First-principles data

Task: estimate the rev-vdW-DF2 result for Mo(PhEt)2 adsorbed on Mo(110) precovered with 4.6 H per nm² (1.75 nm² cell, PhEt: ethylbenzene) (remark: this method missed its lab check on clean surfaces).
Answer: adsorption energy (negative if bound) -1.95 eV and change in adsorption energy from the clean surface (positive if weaker) 0.25 eV

Q: What does a mean-field microkinetic model on rev-vdW-DF2 (worse than guessing on published processes) give for thermal ALD of NiSi2 on Si-terminated NiSi2(111) from NiCp(NO), then SiH3N(CH3)2 (doses: 10 Pa for 2 s then 100 Pa for 10 s, with 5 s purges) (remark: this model missed its lab check; growth from the precursor alone may be false; the model has no sink for the precursor's carbon, so any that stays limits growth; saturation is unsure, as dense layers rebuild the surface; no growth of NiSi2, with solid Si3N4 favoured; that may be false, as this functional puts deposition too far uphill)?
A: The net Ni growth per cycle (100 °C) is 0.00 atoms/nm² and the net Si growth per cycle (100 °C) is 0.00 atoms/nm².

Q: What does r²SCAN give for the F_O defect in amorphous InGaZnO4 (charge -1, as a fluoride ion, with two electrons trapped near it, with F bonded to Ga at 1.88 Å, In at 2.17 Å, In at 2.63 Å) (remark: a learned potential made the glass; in a larger cell the conduction band may take its electrons)?
A: The highest harmonic wavenumber of the defect's atoms, with the host held is 472 cm-1 and the Bader charge of that F is -0.80 e.

Q: What does B2GP-PLYP-D3(BJ)//ωB97X-D3(BJ) give for gaseous Ru(allyl)2(cod) (name: bis(allyl)(1,5-cyclooctadiene)ruthenium) (remark: not checked against measurements)?
A: The adiabatic ionization energy is 7.10 eV.

Q: What does PBEsol on r2SCAN geometries give for the model's only Hf atom bonded to six O and one Ti in the monoclinic HfO2(001) in a stack of TiN(111)/HfO2(001)/TiN(111) heterostructure with HfO2 in the monoclinic phase (remark: atoms' shifts narrowly missed their lab check; one small model of the interface; the shift's zero is unsure by a few tenths of an eV; the frozen core made Hf's shifts 21% too large in test molecules)?
A: The initial-state Hf 4f binding-energy shift (relative to the mean line 3 to 5.5 Å from the metal in the monoclinic HfO2(001)) is -0.25 eV.

Task: estimate the harmonic transition-state theory on r2SCAN+rVV10//rev-vdW-DF2 result for SiCl2CH3(ads) → SiClCH3(ads) + Cl(ads) on the Ni(111) surface (remark: the same calculation in rev-vdW-DF2 missed its lab check on barriers).
Answer: log10 of the forward rate constant in s⁻¹ (200 °C) 11.4, log10 of the forward rate constant in s⁻¹ (300 °C) 11.6, log10 of the forward rate constant in s⁻¹ (400 °C) 11.8 and log10 of the backward rate constant in s⁻¹ (300 °C, per site at unit coverages) 6.1

Q: What does harmonic transition-state theory on RPBE//rev-vdW-DF2 give for the reaction Ir(C2H4)2(Cp)* + H* → Ir(C2H4)2* + CpH* on Ir(211) (remark: the path may rise further; a lower path, on which other bonds change too, may exist; only an estimate, as no saddle converged)?
A: The log10 of the forward rate constant in s⁻¹ (200 °C, per site at unit coverages) is 2.9, the log10 of the forward rate constant in s⁻¹ (300 °C, per site at unit coverages) is 4.7, the log10 of the forward rate constant in s⁻¹ (400 °C, per site at unit coverages) is 6.0 and the log10 of the backward rate constant in s⁻¹ (300 °C, per site at unit coverages) is -16.1.

Task: estimate the GGA-PBEsol result for the band of the Ge-H stretch of GeH bonded to Ge and two Si (one mode per cell) at the reacting site before the step GeH3* → GeH* + H2(g) (at two bonded surface atoms (Ge-GeH3 and Ge-H)) on otherwise hydrogen-covered silicon (110) face (slab model with a cell area of 1.3 nm²).
Answer: harmonic wavenumber 2000 cm-1

Task: estimate the GGA-PBEsol result for a substitutional ruthenium impurity at the copper site in Al1 Cu1 in #12 (the 4i Cu position whose shortest interatomic distance is 2.49 Å, to Al, lattice parameter β = 125°) (remark: not checked against measurements).
Answer: formation energy relative to that of Ru's most stable site (extreme Cu-rich limit, where a native defect costs no energy) 0.00 eV, formation energy relative to that of Ru's most stable site (extreme Al-rich limit, where a native defect costs no energy) 0.00 eV and formation energy relative to that of Ru's most stable site (chemical potentials midway between their two extremes) 0.00 eV

Task: estimate the r2SCAN+rVV10 result for the etch step (*O)SiF3 + FNO(g) → *ONO + SiF4(g) (FNO breaking the last Si-O back bond; once the site has reacted with 2 HF) on noncrystalline SiO2 surface with 4.1 OH per 100 Å² (Si site with initial Si-F bond lengths of 1.56, 1.57 and 1.57 Å and Si-O of 1.60 Å, cleavage of the 1.60 Å bond, 1.45 nm² surface cell) (remark: not checked against measurements; one patch of a glass that a learned potential made; one site of one small amorphous model; the surface is metastable, as it has a lower form).
Answer: adsorption energy before reaction (negative if bound) -0.45 eV, reaction energy (from the separated reactants to the separated products) 0.03 eV, reaction energy (from the separated reactants to the adsorbed products, before desorption) -0.20 eV and desorption energy of the gaseous product 0.23 eV

Q: What does r²SCAN give for the O-site N dopant in amorphous InGaZnO (In/Ga/Zn = 4/1/1) (charge -1, as a nitride ion, with N bonded to Ga at 1.89 Å, Zn at 2.03 Å, In at 2.18 Å, In at 2.23 Å) (remark: a learned potential made the glass)?
A: The highest harmonic wavenumber of the defect's atoms, with the host held is 609 cm-1 and the Bader charge of that N is -1.60 e.

Q: What does HSE06 give for wz-AlN:Zn,V with 4.17% Zn and 2.08% V as percentages of all cation sites (relaxed lattice parameters and positions (zero stress), one Al45Zn2VN48 SQS, no configurational averaging) (remark: not checked against measurements)?
A: The lattice constant a is 3.114 Å and the lattice constant c is 4.980 Å.

Q: What does HSE06 give for wz-GaN:Zn,Ge with 4.17% Zn and 4.17% Ge as percentages of all cation sites (relaxed lattice parameters and positions (zero stress), one Ga44Zn2Ge2N48 SQS, no configurational averaging) (remark: not checked against measurements)?
A: The electromechanical coupling kt² is 1.6 %.

Q: What does r2SCAN+rVV10//rev-vdW-DF2 give for the surface dissociation step AlH3* + * → AlH2* + H* on Al/Sc-terminated Al3Sc(111) (remark: the same calculation in rev-vdW-DF2 missed its lab check)?
A: The activation barrier from the adsorbed reactant is 0.00 eV and the energy of the transition state relative to the gas-phase reactant is -2.12 eV.

Task: estimate the LDA result for rutile TiO2 ((100) film strained 25% of the way to the lattice of MoO2, space group Pnnm, the ideal rutile cell's axes) (remark: the same calculation in r2SCAN+rVV10 missed its lab check; r2SCAN+rVV10 missed a lab check of how strain shifts anatase's soft mode; undoped rutile TiO2 comes out much too soft).
Answer: soft-mode frequency along a 140 cm-1, soft-mode frequency along b 128 cm-1, soft-mode frequency along c 144 cm-1, soft-mode share of the ionic permittivity along a 0.97, soft-mode share of the ionic permittivity along b 0.97 and soft-mode share of the ionic permittivity along c 1

Task: estimate the LAK on r2SCAN geometries result for an H atom (neighbours Zn at 1.70 Å (which has 3 O), In at 1.98 Å (5 O), In at 2.28 Å (3 O); nearest O at 2.34 and 2.53 Å) at an O vacancy holding one H (charge -1; as H on metal; the missing O was bonded to 2 In and 1 Zn; nearest metals In at 1.7 Å, In at 2.1 Å, Zn at 2.1 Å, In at 3.4 Å and In at 3.5 Å) in amorphous In-Ga-Zn-O (In:Ga:Zn = 4:2:3) (remark: such values missed their lab check, which had only other elements; a learned potential made the glass; metals trap two of the electrons, and in HSE06 such forms are almost never as stable as charge +1).
Answer: quadrupole coupling C_Q of ²H 0.047 MHz and field-gradient asymmetry η 0.76

Q: What does PBE0-D3(BJ)//ωB97X-D3(BJ) give for the gas-phase dissociative electron attachment e⁻ + ZnH(OiPr) → Zn(OiPr) + H⁻ (remark: not checked against measurements)?
A: The thermochemical threshold energy at 0 K is 2.70 eV.

Q: What does r2SCAN-D4//ωB97X-D3(BJ) give for the process Mn(O2CH)2(g) + e⁻ → Mn(O2CH)(g) + O2CH⁺(g, rearranged) + 2e⁻ (remark: not checked against measurements)?
A: The thermochemical threshold energy at 0 K is 12.35 eV.

Task: estimate the ωB97M-V without VV10//ωB97X-D3(BJ) result for gaseous CdMe (name: methylcadmium) (remark: not checked against measurements).
Answer: mean static electronic polarizability 10.1 Å³

Task: estimate the r2SCAN+rVV10 result for Ir_5/ZnO(10-10) (wurtzite, bare surface) (most stable of the structures adsorbed flat) (remark: the flat form isn't level).
Answer: shortest Ir-Ir distance within the cluster 2.34 Å, shortest distance to a surface O atom 2.07 Å, net Bader charge on the cluster 0.13 e, net Hirshfeld spin moment on the cluster 3.0 μB and adhesion energy against the free cluster frozen in this shape (positive if bound) 7.65 eV

Q: What does r2SCAN+rVV10 give for the reaction Ru(EtCp)2 → C14H17Ru* + H* (by C-H scission; Ru(EtCp)2 = bis(ethylcyclopentadienyl)ruthenium) on pristine W(110) (1.13 nm² periodic slab model) (remark: this method missed its lab check on barriers; crowded by its periodic images; the adsorbed molecule has a nearly broken bond)?
A: The activation barrier (from the adsorbed state) is 0.34 eV.

Task: estimate the r2SCAN-D4//ωB97X-D3(BJ) result for the gas-phase reaction HfCp2Cl2 + Si(NH2)4 → Hf(NHSi(NH2)3)CpCl2 + CpH (second reactant: a molecular model of an amino group; surface modeled: silicon nitride) (remark: not checked against measurements; the new group bends back onto the metal, which a surface may not allow).
Answer: reaction enthalpy at 298 K 5.1 kJ/mol

Q: What does RPBE on r2SCAN+rVV10 geometries give for one Cr atom on a free-standing pristine PtS2 monolayer with the octahedral 1T structure (remark: not checked against measurements; assumes that the spin changes freely)?
A: The barrier to pass through the sheet from its deepest site is 2.51 eV.

Task: estimate the GGA-PBEsol result for the (-101) twin boundary in the monoclinic phase of HfO2 (remark: not checked against measurements).
Answer: grain boundary energy 0.704 J/m²

Task: estimate the HSE06 on r2SCAN geometries result for an O atom (bonded to 4 Zn; 3.89 Å from the defect) at an O vacancy (charge 0; the missing O was bonded to 2 In and 2 Zn; nearest metals In at 1.7 Å, Zn at 2.3 Å, In at 2.5 Å, Zn at 2.6 Å and Zn at 3.1 Å) in amorphous In-Zn oxide (In:Zn = 1:3) (remark: such values missed their lab check; a learned potential made the glass; it may ionize in a larger cell; includes a lasting rearrangement of the glass; the sign means little, as η is near 1).
Answer: quadrupole coupling C_Q of ¹⁷O 2.04 MHz

Q: What does rev-vdW-DF2//r2SCAN+rVV10 give for the reaction butanal → butanal* (bound by its C and its O) on amorphous MoO3 with 4.1 OH per nm² (a model of molybdenum's native oxide) (1.46 nm² cell) (remark: not checked against measurements; one patch of a glass that a learned potential made)?
A: The reaction energy (from the separated reactants to the adsorbed products) is -0.56 eV.

Q: What does transition-state theory on rev-vdW-DF2//r2SCAN+rVV10 give for the reaction O-H* + WF6 → O-WF5* + HF (first ligand exchange) on hydroxylated α-Al2O3(0001) surface (15.3 bridging OH nm⁻²) (1.37 nm² simulation cell) (remark: r2SCAN+rVV10 missed its lab check on barriers; the products lie above the transition state)?
A: The log10 of the rate constant of crossing the barrier in s⁻¹ (from an intermediate, 100 °C) is 8.0, the log10 of the rate constant of crossing the barrier in s⁻¹ (from an intermediate, 200 °C) is 9.2, the log10 of the rate constant of crossing the barrier in s⁻¹ (from an intermediate, 300 °C) is 10.0 and the log10 of the rate constant of crossing the barrier in s⁻¹ (from an intermediate, 400 °C) is 10.6.

Task: estimate the HSE06 result for a Si dangling bond (backed by three N) near the interface of SiO2 on Si3N4 (model 2) (2.3 Å deep in a-Si3N4, measured from interface 1) (remark: one site in one model; shallow levels aren't counted).
Answer: stable charge with the Fermi level at the VBM of amorphous Si3N4 1 e and stable charge with the Fermi level at the CBM of amorphous Si3N4 -1 e

Q: What does PBE0-D3(BJ)/SMD//B3LYP-D4 with no outer waters give for the aqueous conversion of [Cu(C3H6NO2)(H2O)] (T-shaped, singlet, ligand bound by 1 amine N and 1 carboxyl O) to [Cu(C3H6NO2)(H2O)3] (tetrahedral, singlet, ligand bound by 1 amine N) (balanced by liquid water; ligand, in any protonation state: β-alaninate) (remark: not checked against measurements)?
A: The standard Gibbs energy change at 25 °C is 18.5 kJ/mol.

Q: What does PBE0-D3(BJ) give for the gas-phase reaction Si(NHMe)(NMe2)3 → Si(NMe2)3 + NHMe?
A: The Si-N distance to the leaving ligand in the reactant is 1.715 Å, the total Wiberg-Mayer bond order to the leaving ligand is 0.83, the relaxed force constant of the bond that breaks is 422 N/m, the Bader charge on the leaving ligand in the reactant is -0.79 e and the electronic dissociation energy to unrelaxed fragments is 439 kJ/mol.

Q: What does r2SCAN+rVV10 give for single Sb atom on suspended single-layer InSe with one V_Se in the top face (remark: not checked against measurements; may not be converged)?
A: The barrier to pass through the sheet from where it lands (from above) is 3.24 eV and the barrier to pass through the sheet from where it lands (from below) is 0.67 eV.

Q: What does r2SCAN+rVV10 give for graphene with an adsorbed Rh_6 cluster (most stable of the structures adsorbed flat)?
A: The shortest Rh-Rh distance within the cluster is 2.52 Å, the shortest distance to a surface C atom is 2.05 Å, the net Bader charge on the cluster is 0.71 e, the net Hirshfeld spin moment on the cluster is 0.0 μB and the adhesion energy against the free cluster frozen in this shape (positive if bound) is 3.86 eV.